Simulation summary

With r²SCAN+U shifted to the HSE06 gap, we obtain for Bi₂MnScO₆ (space group C2/c) a refractive index at long wavelengths of 2.28, an electronic permittivity of 5.22, a refractive index at 589 nm of 2.36, a birefringence at long wavelengths of 0.106, a birefringence at 589 nm of 0.123 and a Abbe number of 23. With r²SCAN+rVV10 shifted to the HSE06 gap, we obtain for LaBiS₃ (space group P2₁/c) a refractive index at long wavelengths of 2.93, an electronic permittivity of 8.57, a refractive index at 589 nm of 3.29, a birefringence at long wavelengths of 0.193, a birefringence at 589 nm of 0.301 and an onset of direct absorption at 1 per μm of 2.51 eV. Calculations on BiMnGeO₅ (space group C2/c) with r²SCAN+U shifted to the HSE06 gap yield a refractive index at long wavelengths of 2.15, an electronic permittivity of 4.63, a refractive index at 589 nm of 2.23, a birefringence at long wavelengths of 0.087, a birefringence at 589 nm of 0.100 and a Abbe number of 20. Calculations on KSbF₄ (space group Pmmn) with r²SCAN shifted to the HSE06 gap yield a refractive index at long wavelengths of 1.57, an electronic permittivity of 2.47, a refractive index at 589 nm of 1.59, a birefringence at long wavelengths of 0.023, a birefringence at 589 nm of 0.024 and a Abbe number of 36.